First-principles data

ring-opening reaction of cyclo[C(CH3)(NCH3)N(CH3)Si]* to adsorbed SiC(CH3)(NCH3)2 over Ir(111) was studied in optB88-vdW//rev-vdW-DF2 (remark: the same calculation in rev-vdW-DF2 missed its lab check; only an estimate, as no saddle converged; further bonds break past the saddle; the top lies below the separated reactants or products), where its forward barrier Ea,fwd, referenced to the adsorbed reactant equals 1.29 eV.